Calculated properties

compound  system  method  remark  transition-state level, with the zero of energy at the separated reactants [eV]  barrier height measured from the adsorbed state [eV]  inhibitor-induced shift in transition-state energy (inhibited minus uninhibited surface, each at its best site) [eV]
hydroxylated m-ZrO2(-111), bridging OH coverage 4.5 nm⁻²  reaction O-H* + Ru(EtCp)2 → O-Ru(EtCp)* + EtCpH (Ru(EtCp)2 = bis(ethylcyclopentadienyl)ruthenium) at a full inhibitor layer of butanethiol (bound by BuSH + OH* → C4H9S* + H2O; 3.0 per nm²), cell footprint 1.33 nm²  ωB97M-V//r²SCAN+rVV10  not checked against measurements; from a constrained structure, not a true saddle  2.92  3.99  1.91